[r2SCAN+D4] AuF₂ (Cmce, #64): DOS within ~0.2 eV of EF = 0.449 states/eV per atom
[EV93] CdInPSe (R3m): electron effective mass = 0.10 m_0
[r2SCAN] BaTiN₂ (P4/nmm, #129), neutral vacancy on the Ti sublattice (V_Ti), 32-atom host supercell, chemical potentials taken from the elemental phases: energy of formation = 10.54 eV
[N12] La₄SbS₃ (Pmmm, #47): DOS within ~0.4 eV of EF = 0.804 states/eV per atom